First-principles data

ZrMgN2 in I4_1/amd, Zr self-interstitial (Zr_i) by DD-RSH-CAM (remark: further charges may be stable) => transition level ε(0/+1) measured from the VBM 1.75 eV, donor ionization energy (0/+1) 0.00 eV
beta-GeSe2 in P21/c, N on Se's site, site 4e at 0.43 0.17 0.4 by r²SCAN+rVV10 with HSE06 band edges => acceptor ionization energy (−1/0) 0.81 eV, transition level ε(−1/0) measured down from the CBM 1.63 eV
chalcopyrite GaAlAs2 in I-42d, interstitial H by r²SCAN with HSE06 band edges => transition level ε(−1/+1) measured from the VBM 0.80 eV, transition level ε(−1/+1) measured down from the CBM 1.28 eV
V2Zn4O9 in P2_1, Li at the Zn position (Li_Zn), 2a site at (0.26, 0.38, 0.74) by r²SCAN with HSE06 band edges => acceptor ionization energy (−1/0) 0.86 eV, transition level ε(−1/0) measured down from the CBM 3.14 eV
Cu2B2SeS3 in C2, Si at the B position (Si_B) by HSE06 => transition level ε(−1/+1) measured from the VBM 2.03 eV, transition level ε(−1/+1) measured down from the CBM 0.54 eV
stannic sulfide in R-3m, S vacancy defect (Vac_S), Wyck. 6c, x/a = 0, y/b = 0, z/c = 0.14 by r²SCAN+rVV10 with HSE06 band edges (remark: further charges may be stable) => transition level ε(+1/+2) measured from the VBM 1.31 eV, transition level ε(+1/+2) measured down from the CBM 0.96 eV, transition level ε(0/+1) measured from the VBM 1.39 eV, donor ionization energy (0/+1) 0.88 eV
kotoite-type trimagnesium diborate, C at the O position (C_O), Wyckoff site 4g, x = 0.25, y = 0.68, z = 0 by r²SCAN with HSE06 band edges (remark: further charges may be stable) => acceptor ionization energy (−1/0) 3.06 eV, transition level ε(−1/0) measured down from the CBM 4.20 eV, transition level ε(−2/−1) measured from the VBM 5.79 eV, transition level ε(−2/−1) measured down from the CBM 1.48 eV
cubic yttrium sesquioxide in Ia-3, vacancy-Hf pair (Vac_O–Hf_Y) by r²SCAN => transition level ε(+2/+3) measured from the VBM 2.10 eV, transition level ε(+1/+2) measured from the VBM 3.10 eV, transition level ε(0/+1) measured from the VBM 4.23 eV, acceptor ionization energy (−1/0) 4.62 eV, transition level ε(−2/−1) measured from the VBM 4.68 eV
Sr2Sc2B4O11 in P-1, Mg at the Sc position (Mg_Sc) by r²SCAN with HSE06 band edges (remark: further charges may be stable) => acceptor ionization energy (−1/0) 1.72 eV, transition level ε(−1/0) measured down from the CBM 4.75 eV
MgTeO4 in P2/c, interstitial Te by r²SCAN with HSE06 band edges => transition level ε(+1/+2) measured from the VBM 3.39 eV, transition level ε(+1/+2) measured down from the CBM 0.23 eV, transition level ε(0/+1) measured from the VBM 3.56 eV, donor ionization energy (0/+1) 0.06 eV
K3NaTh2O6 in C2/c, Th on Na's site by DD-RSH-CAM (remark: further charges may be stable) => transition level ε(+2/+3) measured from the VBM 5.56 eV, transition level ε(+2/+3) measured down from the CBM 1.50 eV, transition level ε(0/+2) measured from the VBM 6.23 eV, transition level ε(0/+2) measured down from the CBM 0.83 eV, acceptor ionization energy (−1/0) 6.75 eV, transition level ε(−1/0) measured down from the CBM 0.30 eV
3R-molybdenum(IV) selenide, Se-on-Mo antisite (Se_Mo) by DD-RSH-CAM => transition level ε(0/+1) measured from the VBM 0.09 eV, donor ionization energy (0/+1) 1.28 eV, acceptor ionization energy (−1/0) 0.59 eV, transition level ε(−1/0) measured down from the CBM 0.79 eV, transition level ε(−2/−1) measured from the VBM 1.32 eV, transition level ε(−2/−1) measured down from the CBM 0.05 eV